Simulation summary

B3LYP-D4/C-PCM gives the first transition state in the aqueous cleavage of the Si-N bond of Si(OSiH3)3-NHSiH3 (a cluster model of silicon oxynitride) by OH⁻ (3 further explicit waters, etchant at 1 mol/L, associative path; at this point: Si-O forms) a d(Si–N) for the bond to the leaving group of 1.703 Å, an imag. freq. (abs. value) of 108 cm^-1, an internuclear distance of the nascent Si–O bond of 2.536 Å and an attack angle relative to the bond to the leaving group of 77 degrees.
B3LYP-D4/C-PCM predicts that the second transition state in the aqueous cleavage of the Si-N bond of Si(NH2)2(OH)-NHSiH3 (a cluster model of silicon nitride) by OH⁻ (1 further explicit water, etchant at 1 mol/L, associative path; at this point: Si-N breaks and 2 H transfers) has a d(Si–N) for the bond to the leaving group of 2.037 Å and an imag. freq. (abs. value) of 1006 cm^-1.
B3LYP-D4/C-PCM predicts that the fifth intermediate in the aqueous cleavage of the Si-N bond of Si(CH3)(NH2)2-NHSiH3 (a cluster model of SiCN) by HF (3 further explicit waters, etchant at 1 mol/L, associative path; at this point: adduct) has a d(Si–N) for the bond to the leaving group of 1.987 Å.
B3LYP-D4/C-PCM gives the first intermediate in the aqueous cleavage of the Si-N bond of Si(OSi(OH)3)(OH)2-NHSiH3 (a cluster model of nitride with silica on it) by F⁻ (3 further explicit waters, etchant at 1 mol/L, associative path; at this point: adduct) a d(Si–N) for the bond to the leaving group of 1.733 Å, a new Si–F bond length of 1.777 Å and a ∠(new ligand–central atom–leaving group) of 88 degrees.
B3LYP-D4/C-PCM predicts that the intermediate in the aqueous cleavage of the Si-N bond of SiH-NH at a corner of the cage Si4(NH)6, whose other corners bear H (a cluster model of silicon nitride) by HF (3 further explicit waters, etchant at 1 mol/L, associative path; at this point: adduct) has a d(Si–N) for the bond to the leaving group of 2.231 Å, a new Si–F bond length of 1.715 Å and a ∠(new ligand–central atom–leaving group) of 171 degrees.
B3LYP-D4/C-PCM gives the intermediate in the aqueous cleavage of the Si-N bond of Si(NH2)3-N(CH3)2 (a cluster model of SiCN) by water (3 further explicit waters, in pure water, associative path; at this point: adduct) a d(Si–N) for the bond to the leaving group of 2.196 Å, a new Si–O bond length of 1.750 Å and a ∠(new ligand–central atom–leaving group) of 176 degrees.
ωB97X-D3(BJ) predicts that gaseous Si(NiPr2)⁺ (singlet, cation of: (diisopropylamido)silicon) has a R_Si–N of 1.655 Å.
B3LYP-D4/C-PCM gives the fourth transition state in the aqueous cleavage of the Si-N bond of Si(NHSiH3)2(NH2)-NH2 (a cluster model of silicon nitride) by acid hydrolysis with H3O⁺ (3 further explicit waters, etchant at 1 mol/L, associative path; at this point: Si-N breaks) a d(Si–N) for the bond to the leaving group of 2.664 Å and an imag. freq. (abs. value) of 87 cm^-1.
B3LYP-D4/C-PCM predicts that the second intermediate in the aqueous cleavage of the Si-N bond of Si(NH2)2F-NHSiH3 (a cluster model of silicon nitride) by NH2OH (by its O) (3 further explicit waters, etchant at 1 mol/L, associative path; at this point: adduct) has a d(Si–N) for the bond to the leaving group of 1.772 Å, a new Si–O bond length of 1.786 Å and a ∠(new ligand–central atom–leaving group) of 88 degrees.
B3LYP-D4/C-PCM gives the second intermediate for Si-N bond breaking in silicon nitride wet etching (cluster model Si(NH2)F2-N(SiH3)2, aqueous, H2O attack assisted by H3PO4) (3 further explicit waters, etchant at 1 mol/L, associative path; at this point: adduct) a d(Si–N) for the bond to the leaving group of 1.722 Å, a new Si–O bond length of 1.671 Å and a ∠(new ligand–central atom–leaving group) of 122 degrees.
B3LYP-D4/C-PCM predicts that the intermediate in the aqueous cleavage of the Si-N bond of Si(NHSiH3)2(OH)-NHSiH3 (a cluster model of silicon nitride) by H2F3⁻ (3 further explicit waters, etchant at 1 mol/L, associative path; at this point: adduct) has a d(Si–N) for the bond to the leaving group of 1.981 Å, a new Si–F bond length of 1.743 Å and a ∠(new ligand–central atom–leaving group) of 178 degrees.
B3LYP-D4/C-PCM predicts that the second intermediate in the aqueous cleavage of the Si-N bond of Si(NH2)3-NHCH3 (a cluster model of SiCN) by HF with H3O⁺ (3 further explicit waters, etchant at 1 mol/L, its parts already together, associative path; at this point: adduct) has a d(Si–N) for the bond to the leaving group of 1.960 Å, a new Si–O bond length of 1.687 Å and a ∠(new ligand–central atom–leaving group) of 88 degrees.
B3LYP-D4/C-PCM predicts that the fourth transition state in the aqueous cleavage of the Si-N bond of Si(NH2)(OH)2-NH2 (a cluster model of silicon nitride) by water (helped by H3PO4) (3 further explicit waters, etchant at 1 mol/L, associative path; at this point: Si-N breaks) has a d(Si–N) for the bond to the leaving group of 2.816 Å and an imag. freq. (abs. value) of 141 cm^-1.
B3LYP-D4/C-PCM gives the second intermediate state on the reaction path for Si–N bond rupture by HF in water-solvated Si(CH3)(NH2)2-NHSiH3 (cluster model for SiCN) (3 further explicit waters, etchant at 1 mol/L, associative path; at this point: adduct) a d(Si–N) for the bond to the leaving group of 1.746 Å, a new Si–O bond length of 1.786 Å and a ∠(new ligand–central atom–leaving group) of 92 degrees.
B3LYP-D4/C-PCM predicts that the intermediate in the aqueous cleavage of the Si-N bond of Si(OSiH3)3-NHSiH3 (a cluster model of silicon oxynitride) by H3PO4 (3 further explicit waters, etchant at 1 mol/L, associative path; at this point: adduct) has a d(Si–N) for the bond to the leaving group of 2.012 Å.
B3LYP-D4/C-PCM gives the third transition state in the aqueous cleavage of the Si-N bond of Si(NH2)2F-NH2 (a cluster model of silicon nitride) by OH⁻ (3 further explicit waters, etchant at 1 mol/L, associative path; at this point: H transfer) a d(Si–N) for the bond to the leaving group of 1.731 Å and an imag. freq. (abs. value) of 542 cm^-1.